Simulation summary

Within r2SCAN, Y4PtGa3 in Imm2 (pressure: 1 GPa) is found to have a theoretical bandgap of 0.00 eV.